DFT results

Compound; Space group; Theory; Formation energy from the elements [eV atom⁻¹]
AlRbGe; P4/nmm; r2SCAN; -0.24
ThSnP2O8; P-1; r2SCAN; -2.75
Sn3Cd2Hf5B6; R3m; r2SCAN; -0.67
barium zincate (BaZnO2); Cmcm; r2SCAN; -2.26